Cl-terminated Si(111) (one Cl per surface Si atom), recoil ejection of SiCl from the surface, kick 50° from the outward normal at a random open azimuth to the group SiCl as a whole, which has 3 Si-Si bonds to the surface and whose Si lies 2.06 Å below the highest atom, 1.15 nm² cell at 0 K, one trajectory after a recoil of 8.811 eV
functional: r²SCAN molecular dynamics
rise of the SiCl (at 175.3 fs): 3.53 Å
rise of the SiCl (at 210.76 fs): 4.05 Å
rise of the SiCl (at 243.68 fs): 4.51 Å